compound	space group	system	method	remark	result
YAuP2	P4/nmm	-	r²SCAN	-	colour CIELAB (L*) 74; colour CIELAB (a*) 2; colour CIELAB (b*) 4; colour CIELAB (C*) 5
Ti$_2$V$_2$Mo	No. 12	-	r²SCAN	-	elastic constant (C46) 12.3 GPa
Sc$_5$ZrZn$_4$	No. 123	-	r²SCAN	-	permittivity at 633 nm (ε1) 0.36; permittivity at 633 nm (ε2) 17
SrCoO$_3$ (strontium cobaltite)	No. 36	-	r2SCAN+U	metallic, and in good metals electrons carry most of the heat	bulk over shear modulus 1.61; longitudinal sound speed 6.43 km/s; transverse sound speed 3.75 km/s; mean sound speed 4.16 km/s; Debye temperature 550 K; minimum lattice thermal conductivity 1.5 W/(m K)
Ir$_7$Zn	No. 225	-	r²SCAN	-	states at the Fermi level 0.75 per eV per atom
Hf$_2$Sb$_3$Te	No. 8	antimony-121 Mössbauer spectra	r2SCAN+rVV10	-	mean isomer shift against InSb -0.28 mm/s
La2Rh4Sb3As	P-4m2	-	r²SCAN	-	mean Bader basin volume (La) 22.1 Å³; mean Bader basin volume (Rh) 20.4 Å³; mean Bader basin volume (Sb) 22.0 Å³; mean Bader basin volume (As) 19.1 Å³
ordered Zr$_{0.5}$Ti$_{0.5}$Ir	No. 63	-	r²SCAN	-	mean Bader basin volume (Zr) 13.0 Å³; mean Bader basin volume (Ti) 8.6 Å³; mean Bader basin volume (Ir) 22.5 Å³
Na$_4$TlCl$_5$	No. 71	-	r2SCAN+rVV10 shifted to the HSE06 gap	-	refractive index at 589 nm (along a) 1.76; refractive index at 589 nm (along b) 1.82; refractive index at 589 nm (along c) 1.77
CaCu5-type ThIr$_5$	-	-	r²SCAN	-	reflectance (450 nm) 57 %; reflectance (550 nm) 64 %; reflectance (633 nm) 70 %; reflectance (650 nm) 70 %
Li4Ba2InBi3	P-4m2	-	r2SCAN+rVV10	-	volume 27.7 Å³ per atom
RuAuSb$_6$	No. 12	ruthenium-99 Mössbauer spectra	r2SCAN+rVV10	-	isomer shift against Ru metal (Ru) -0.48 mm/s; quadrupole coupling (Ru) 0.17 mm/s; field gradient Vzz (Ru) 2.22 ×10²¹ V/m²; field gradient's asymmetry (Ru) 0.48